DFT results

La$_3$Ga (P4/mmm) by r2SCAN -> formation energy -0.30 eV/atom
CaPdNi (Imma) by r2SCAN (remark: doubtful: it includes the strain energy of another functional's geometry) -> formation energy -0.43 eV/atom
InSb$_3$STe$_5$ (Cm) by r2SCAN (remark: doubtful: it includes the strain energy of another functional's geometry) -> formation energy -0.21 eV/atom
TaIr$_2$ (Fd-3m) by LDA (remark: doubtful: it includes the strain energy of another functional's geometry) -> formation energy -0.18 eV/atom
CsTlRuBr$_6$ (P4$_2$/mmc) by r2SCAN (remark: doubtful: the run may have ended in a false, metastable or unconverged electronic or spin state) -> formation energy -1.07 eV/atom
ordered Ba$_{1.5}$Ca$_{0.5}$Ag$_2$SeTeF$_2$ (I4mm) by HSE06 -> formation energy -2.15 eV/atom
Sn$_3$Ge$_2$Si (P3m1) by LDA (remark: doubtful: it includes the strain energy of another functional's geometry) -> formation energy 0.11 eV/atom
PtCoNi$_{14}$ (Amm2) by optPBE-vdW (remark: doubtful: it includes the strain energy of another functional's geometry) -> formation energy 0.01 eV/atom
zinc-blende titanium(IV) carbide (F-43m) by r2SCAN -> formation energy -0.37 eV/atom; vs measured: TiC (Fm-3m): formation enthalpy = -184.5 kJ/mol (298 K)
ErPdSb (F-43m) by PET-OMat-S (machine-learned potential) -> formation energy -1.10 eV/atom
Ag$_3$SCl$_2$ (Immm) by SevenNet-l3i5 (machine-learned potential) (remark: doubtful: it relaxed to a cell whose proportions differ from the given one's by over 8%) -> formation energy -0.25 eV/atom
Ag$_4$SeF$_2$ (P2/m) by r2SCAN -> formation energy -0.68 eV/atom
TaNi$_6$Cd (P4/mmm) by PET-OMat-S (machine-learned potential) -> formation energy -0.17 eV/atom
MoRe$_2$B$_4$ (Immm) by PET-OMat-S (machine-learned potential) -> formation energy -0.18 eV/atom
BaZn$_2$ (Imma) by HSE06 -> formation energy -0.18 eV/atom
ScTiSnN (P-6m2) by r2SCAN -> formation energy -1.29 eV/atom